Computed values

K2NaIrO6 (Fm-3m) by r2SCAN meta-GGA => computed electronic band gap 0.5 eV